Simulation summary

Zn$_2$Ti$_3$N [P4$_1$32, no. 213], element: N, hole: whole | r2SCAN, with a whole hole (remark: may be 1 to 2 eV off in a magnet with no gap) | N K-edge E$_0$ (first inflection, FCH) 396.9 eV | position of the lowest-energy peak in the nitrogen K-edge X-ray absorption spectrum calculated with a full 1s core hole 400.4 eV | N K-edge XANES main peak position with a full core hole 400.4 eV